DFT results

Compound	Space group	Case	Functional	Remark	Result
Al4 Au1 Pd1 Y2(0 1 0)	Amm2	8.7 Å thick layer	DFT-r2SCAN	-	N(E) within ~0.2 eV of EF 0.473 states/eV per atom
Pt2GeSn	Pmmn	(100) surface, 11.9 Å film	v2-sregTM	doubtful	N(E) within ~0.2 eV of EF 0.354 states/eV per atom
Al2 Ge1 Sn1 Sr3(1 0 0)	Imm2	4.3 Å thick layer	v2-sregTM	-	N(E) within ~0.2 eV of EF 0.893 states/eV per atom
Ag1 Au2 Ga1 Sc4(11-20)	R-3m	9.5 Å thick layer	vdW-DF2	-	N(E) within ~0.2 eV of EF 1.013 states/eV per atom
Al4 Cu1 Ni2(11-20)	R-3m	10.1 Å thick layer	DFT (LDA)	-	N(E) within ~0.2 eV of EF 0.365 states/eV per atom
Ca1 Co2 Si2(1 0 0)	I4/mmm	11.5 Å thick layer	DFT-r2SCAN	-	N(E) within ~0.2 eV of EF 0.557 states/eV per atom
RhCo2Ni2Al5	P4/mmm	-	mBEEF	-	N(E) within ~0.2 eV of EF 0.301 states/eV per atom; spin polarisation near the Fermi level 11.57 %; largest on-site spin moment 0.727 Bohr magnetons
MgZrPdAg	F-43m	(110) surface, 9.3 Å film	TM	-	N(E) within ~0.2 eV of EF 0.679 states/eV per atom
Al2 Au1 Mg8(0 0 1)	Immm	21.4 Å thick layer	rev-vdW-DF2	-	N(E) within ~0.2 eV of EF 0.378 states/eV per atom
Co1 Y2 Zn1	Fm-3m	-	DFT-HSE06	-	N(E) within ~0.2 eV of EF 0.553 states/eV per atom; ⟨vF⟩ 5.467 10⁵ m/s
WMoCrC3	P3m1	(11-20) surface, 4.3 Å film	r2SCAN+rVV10	-	N(E) within ~0.2 eV of EF 0.690 states/eV per atom
Cr1 Pd4(0 0 1)	I4/m	7.7 Å thick layer	DFT-r2SCAN	not the ground state	N(E) within ~0.2 eV of EF 1.065 states/eV per atom; spin polarisation near the Fermi level 64.04 %; largest on-site spin moment 3.779 Bohr magnetons
Mo4 Ta5	I4/mmm	-	mBEEF	-	N(E) within ~0.2 eV of EF 0.676 states/eV per atom
Bi4 Hf3 Ti1	Pmmn	nanosheet, 1-layer	DFT (LDA)	doubtful	N(E) within ~0.2 eV of EF 0.561 states/eV per atom
Cu1 La2 Si2 Zn1	P-6m2	-	DFT-HSE06	-	N(E) within ~0.2 eV of EF 0.639 states/eV per atom
Ga1 Rh1 Sr1(1 0 0)	P4/nmm	17.4 Å thick layer	r2SCAN+SOC	-	N(E) within ~0.2 eV of EF 0.462 states/eV per atom